Q: What does r2SCAN+rVV10 give for the clean m-HfO$_{2}$(-111) surface with an adsorbed W_5 cluster (lowest-energy structure found, unreacted with the surface) (remark: this method missed its lab check; rests on an intact structure that is metastable against reacting with the surface)?
A: The average adatom–adatom binding energy per atom of the cluster, isolated-adatom reference (positive = attractive) is 3.02 eV, the detachment energy of one atom to an isolated adatom is 3.75 eV, the energy per atom relative to the bulk metal is 3.06 eV, the energy released per atom on forming the adsorbed cluster from free gas-phase atoms (positive if exothermic) is 5.30 eV and the E_3 + E_2 − E$_{N}$ (adsorbed clusters, N the total number of atoms) is 4.95 eV.

Q: What does optB88-vdW//r2SCAN+rVV10 give for MoOCl4 adsorbed on amorphous SiO2 with 4.1 Si-CH3 per nm² (1.45 nm² cell) (remark: not checked against measurements; one patch of a glass that a learned potential made; the slab may have a lower form)?
A: The molecular adsorption energy, E(surface + molecule) − E(surface) − E(molecule) is -0.82 eV.

Q: What does optB88-vdW//rev-vdW-DF2 give for cyclo[CH$_{2}$CH$_{2}$CHCHCH]/RhSi(011) (MnP type, Si termination, axes b < a < c) (remark: the same calculation in rev-vdW-DF2 missed its lab check)?
A: The ΔE$_{f}$ [CH$_{4}$(g)/H$_{2}$(g) reference] is 4.02 eV.

Task: estimate the LAK ΔSCF on r2SCAN geometries result for an O atom (of a hydroxyl; neighbours Ga at 1.90 Å (which has 4 O), Zn at 2.07 Å (5 O); H at 0.978 Å; 0.98 Å from the defect) at interstitial H (charge +1; as a hydroxyl; nearest metals Ga at 2.4 Å, Zn at 2.6 Å, Zn at 2.8 Å, Ga at 2.8 Å and In at 3.0 Å) in amorphous InGaZnO_x (In/Ga/Zn molar ratio 1/1/2) (remark: a learned potential made the glass; without the cell's charged background, about 0.2 eV higher per unit of positive charge).
Answer: O 1s core-level shift (CLS) from the mean O binding energy in the pristine film 2.17 eV

Q: What does HISS give for potassium replacing gallium in GaN (N↑ − N↓ equivalent to 0 μB at q = +2 and 1 μB at q = +1) (remark: the spin is unsure; may be a broken-symmetry spin state)?
A: The mass-weighted lattice relaxation ΔQ between the +2 and +1 charge states is 2.31 amu^½ Å and the maximum atomic displacement between charge states +2 and +1 is 0.18 Å.

Task: estimate the RPBE//rev-vdW-DF2 result for the reaction Sc(N(CH3)2)3* → Sc(N(CH3)2)2* + N(CH3)2* on Al/Sc-terminated Al3Sc(111) (remark: this method puts whole depositions too far uphill).
Answer: reaction energy E$_{rxn}$, non-interacting separate adsorbates 0.24 eV

Task: estimate the DD-RSH-CAM result for beryllium replacing carbon in 3C-SiC [F-43m] (remark: a charge may not be stable).
Answer: transition level ε(4+/3+) measured from the VBM 0.95 eV, transition level ε(4+/3+) measured down from the CBM 1.50 eV, transition level ε(3+/2+) measured from the VBM 1.01 eV, transition level ε(3+/2+) measured down from the CBM 1.43 eV, transition level ε(2+/+) measured from the VBM 1.36 eV and transition level ε(2+/+) measured down from the CBM 1.08 eV

Q: What does HISS give for Hf_Zn + H near the interface of amorphous HfO$_{2}$ on amorphous InGaZn$_{4}$O$_{7}$ (distance from interface 1 into the amorphous InGaZn$_{4}$O$_{7}$: 2.1 Å) (remark: one site in one model; not checked against measurements)?
A: The passivation energy with respect to molecular H$_{2}$ for E$_{F}$ at midgap of amorphous InGaZn$_{4}$O$_{7}$ (exothermic < 0) is -2.10 eV.

Task: estimate the r2SCAN meta-GGA result for an O atom (bonded to 2 In and 1 Ga; 3.05 Å from the defect) at an O vacancy holding one H (charge +1; as H on metal; the missing O was bonded to 1 In, 1 Ga and 1 Zn; nearest metals In at 2.1 Å, Zn at 2.4 Å, Ga at 3.3 Å, In at 3.5 Å and Zn at 3.7 Å) in low-density a-InGaZnO$_{4}$ (ρ = 5.24 g/cm³) (remark: such values missed their lab check; a learned potential made the glass; includes a lasting rearrangement of the glass).
Answer: ¹⁷O quadrupolar coupling constant C_Q 5.33 MHz and quadrupolar asymmetry parameter η$_{Q}$ 0.36

Q: What does r2SCAN+rVV10 give for one H2O molecule in hydrogenated a-SiC containing 42 atom % H (Si$_{40}$C$_{44}$H$_{60}$ supercell) (solute at rest in its lowest-energy site in one amorphous cell, centred 2.94 Å from the nearest atom of the solute-free host, minimum solute–host separation r(H–H) = 2.05 Å) (remark: the glass is a bond-switching model)?
A: The guest harm. vib. freq. (highest, glass fixed) is 3810 1/cm, the 2nd highest harmonic frequency of the guest (host atoms fixed) is 3710 1/cm, the 3rd highest harmonic vibrational wavenumber of the guest in the rigid glass is 1600 1/cm, the 4th highest harmonic eigenfrequency of the guest with the glass immobilised is 280 1/cm, the 5th highest harmonic eigenfrequency of the guest with the glass immobilised is 210 1/cm and the 6th highest harmonic eigenfrequency of the guest with the glass immobilised is 170 1/cm.

Task: estimate the ωB97M-V//ωB97X-D3(BJ) result for the gas-phase dissociative ionization e⁻ + GaMe(NHMe) → GaMe + NHMe⁺ (rearranged) + 2 e⁻ (remark: not checked against measurements).
Answer: thermodynamic threshold energy at 0 K 7.68 eV

Task: estimate the RPBE on rescaled rev-vdW-DF2 geometries result for Sc in place of one Ni atom 0.2 Å below the Al/Ni-terminated NiAl(110) surface (Sc relaxes off the site) (remark: the same calculation in rev-vdW-DF2 missed its lab check on pure metals).
Answer: E$_{f}$(Sc_Ni) vs. solid Sc and FM bulk Ni 0.40 eV and segregation energy E$_{seg}$ with respect to the same type of site at a depth of 4.2 Å (negative if this site is favoured) -1.47 eV

Q: What does r2SCAN+rVV10 give for Pb adatom on free-standing 1L 1H-MoS$_{2}$ with a MoS6 nanopore (one Mo and all six S bonded to it absent) (remark: not checked against measurements; the empty opening is metastable; the atom falls into the opening, which then holds it; leaving the opening costs more)?
A: The through-plane migration barrier across the sheet from the landing site is 0.00 eV.

Q: What does CCSD(T)//ωB97X-D3(BJ) give for dissociative electron attachment to gas-phase GaCl$_{2}$(PH$_{3}$) yielding GaCl(PH$_{3}$)⁻ + Cl (remark: not checked against measurements)?
A: The thermodynamic threshold energy at 0 K is 2.09 eV.

Q: What does HSE06 + a hydrogenic model with r2SCAN's band mass give for interstitial Cu in alpha-SnO [P4/nmm] (remark: an unsure finite-size correction; a lower state may be missing; less sure for a partly filled d or f shell; this method missed its lab check)?
A: The transition level ε(+/0) measured from the VBM is 0.33 eV and the transition level ε(+/0) measured down from the CBM is 0.01 eV.

Task: estimate the optB88-vdW//PBE0-D3(BJ) result for the gas-phase reaction BH2Br → BHBr + H (remark: not checked against measurements).
Answer: reaction enthalpy at 298 K 426.4 kJ mol⁻¹

Task: estimate the r2SCAN meta-GGA result for Ca and Si co-doped wurtzite GaN (16.7% and 16.7% of cation sites, respectively) ((0001) film, +2% biaxial strain, one Ga$_{32}$Ca$_{8}$Si$_{8}$N$_{48}$ SQS) (remark: not checked against measurements).
Answer: ε$_{11}$^S (static, ⊥ c) 11.61 and c-axis static dielectric constant, strain-clamped 12.04

Task: estimate the r2SCAN meta-GGA result for tellurium replacing oxygen in beta-Ga$_{2}$O$_{3}$ (at the O site with 3 Ga neighbors (average distance 1.91 Å), spin moment 0 μB in the +4 charge state and 1 μB in the +3 charge state) (remark: the same atoms are lower as another defect; one charge is never the lowest (negative U); this method missed its lab check).
Answer: transition level ε(4+/3+) measured from the VBM 0.97 eV and transition level ε(4+/3+) measured down from the CBM 2.05 eV

Q: What does DFT (PBEsol) give for polar orthorhombic (Pca21) Hf$_{0.5}$Zr$_{0.5}$O$_{2}$ with Ni on 9.38% of the cation sites and compensating vacancies on 4.69% of the O sites (fully relaxed, one Zr$_{15}$Hf$_{14}$Ni$_{3}$O$_{61}$ SQS, uniform switching through the tetragonal P4_2/nmc structure) (remark: not checked against measurements)?
A: The energy barrier for polarization reversal is 36.4 meV per formula unit and the ΔE(reversed − initial), same dopant site occupancy is 23.7 meV per formula unit.

Task: estimate the PW6B95-D3(BJ)//ωB97X-D3(BJ) result for the gas-phase reaction Al(CH3CH(CH3)O)(CH3)2 + Si(O)(OSiH3)3 → Al(CH3CH(CH2)O)(CH3)2 + Si(OH)(OSiH3)3 (second reactant: a molecular model of a non-bridging oxygen, which is an Si-O radical; surface modeled: silica) (remark: not checked against measurements; the saddle lies below the separated products).
Answer: enthalpy of activation at 298 K (doublet pathway, from separated reactants) -137.0 kJ mol⁻¹

Q: What does RPBE give for interstitial H at the coincidence interface of B20 CoSi(001) with Ta-terminated WC-type TaN(0001) (interfacial solute density of one atom per 1.54 nm², 8:21 surface cells in coincidence at 0°, TaN side strained by -0.5% and -1.5%) (remark: the same calculation in r2SCAN missed its lab check; an idealized interface, with no sites tried inside the TaN; the interface was relaxed in a higher electronic state; the host has moments that may be an artifact; the conductor would break within itself first)?
A: The Rice-Wang change in work of separation per solute atom, solute on the TaN fracture surface (negative if embrittling) is -1.31 eV.

Task: estimate the ωB97M(2) with measured sublimation enthalpies and rev-vdW-DF2's formation energy of the solid result for the reaction MoF6(g) + 7 SiH2I2(g) → MoSi2(s) + 3/2 SiF4(g) + 7/2 SiI4(g) + 7 H2(g) (remark: the same calculation in ωB97M-V missed its lab check).
Answer: reaction enthalpy at 298 K -9.94 eV

Q: What does r2SCAN meta-GGA give for a-In-Ga-Zn-O (In:Ga:Zn = 5:1:6) containing an H_i defect (+1 charge state, OH with O bonded to Zn (2.10 Å) and In×2 (2.25/2.32 Å), d(H···O) = 2.27 Å to the next O) (remark: a learned potential made the glass; this method's wavenumbers just missed their lab check)?
A: The harmonic vibrational frequency of the O-H stretch is 3602 1/cm, the O–H bond length is 0.973 Å and the Bader net charge on hydrogen is 0.56 e.

Task: estimate the harmonic transition-state theory on r2SCAN+rVV10//rev-vdW-DF2 result for the reaction SiClN(CH3)2* → SiN(CH3)2* + Cl* on Si-terminated PtSi(011) (axes b < a < c) (remark: the same calculation in rev-vdW-DF2 missed its lab check on barriers).
Answer: log10 of the forward rate constant in s⁻¹ at 200 °C 4.7, log10 of the forward rate constant in s⁻¹ at 300 °C 6.3, log10 of the forward rate constant in s⁻¹ at 400 °C 7.5 and log10 of the reverse reaction rate per site in s⁻¹ at unit coverages and 300 °C 4.4